We ran r2SCAN+rVV10 on the etch step (*O)3Si(NH2) + HCl(g) → (*O)2SiCl(NH2) + *OH (HCl breaking the Si-O back bond) on α-cristobalite SiO2 cut along the (101) plane and hydroxylated to 4.9 Q³ Si–OH groups per nm² (lateral cell size: 1.63 nm²) (remark: a proton is already shared or passed in the adsorbed state) and found that its zero-point correction to the activation barrier (from the adsorbed state) is -0.02 eV and its zero-point correction to the adsorption energy before reaction is 0.16 eV.